Simulation summary

NbFeF6 in Fm-3m, -0.5% biaxial strain in the (001) plane
functional: MVS
net moment: 0.38 μB per atom

WCo in Pm-3m
functional: HLE17
remark: not the ground state
net moment: 1.21 μB per atom

GaZnTiCa in F-43m
functional: DFT (r2SCAN)
net moment: 0.34 μB per atom

MnNi5 in Cmmm, on the lattice of TaNi5
functional: hybrid DFT (HSE06)
net moment: 1.33 μB per atom

FeNb5 in P4/mmm, +0.8% biaxial strain in the (001) plane
functional: DFT (PBEsol)
net moment: 0.08 μB per atom

Sn2AlGaFe4 in Pmmm
functional: DFT (PBEsol)
net moment: 0.08 μB per atom

AlFeRuTi in I-4m2
functional: DFT (PBEsol)
net moment: 0.19 μB per atom

NiCs2F5 in P4/mmm, -3.6% uniaxial strain along [001]
functional: PBEsol+SOC
net moment: 0.00 μB per atom

PdNiPt4Fe6 in I4/mmm
functional: optPBE-vdW
net moment: 1.63 μB per atom

Cr3Si in Fm-3m, on the lattice of Co3Si
functional: DFT-LDA
net moment: 0.00 μB per atom

VCrTi2Ta2C6 in C2
functional: PBEsol+SOC
net moment: 0.09 μB per atom

GaMn2Ti in Fm-3m, -1.2% biaxial strain in the (001) plane
functional: MGGAC
remark: doubtful
net moment: 1.26 μB per atom

Pt3Pd3Co2 in Fmmm
functional: optB86b-vdW+SOC
net moment: 0.72 μB per atom

FeB in Cmcm, +6.75% shear strain between [100] and [001]
functional: BEEF-vdW
net moment: 0.77 μB per atom
experiment: unstrained FeB (FeB type, Pnma): saturation moment per atom = 0.56 μB (bulk magnetic measurements)

PdFe3B2 in Fmm2
functional: BEEF-vdW
net moment: 1.13 μB per atom

InFeMn2 in F-43m
functional: HSE12
remark: not the ground state
net moment: 2.94 μB per atom

Cd5CoLa in P4/mmm, on the lattice of LaCoIn5
functional: WC
net moment: 0.15 μB per atom

TiMnF6 in R-3, on the lattice of MnNiF6
functional: DFT (PBEsol)
net moment: 0.62 μB per atom

CrSe in P63/mmc
functional: TM
net moment: 1.84 μB per atom

GaAlMn6N2 in Fm-3m
functional: rMS-RPBEl
net moment: 1.82 μB per atom

hexagonal close-packed Ni, +1.5% shear strain between [1-100] and [11-20]
functional: hybrid DFT (HSE06)
remark: doubtful: the cell isn't fully relaxed
net moment: 0.94 μB per atom
experiment: unstrained Ni (Fm-3m): saturation moment per atom = 0.6 μB (bulk value)

FeMn2Ge in F-43m
functional: PBEsol+SOC
remark: doubtful
net moment: 0.50 μB per atom

MnPd2In in Fm-3m, at 10 GPa
functional: DFT (r2SCAN)
net moment: 1.09 μB per atom

MnRb2Cl4Br2 in I4/mmm, on the lattice of K2MnCl4Br2
functional: BLYP
net moment: 0.33 μB per atom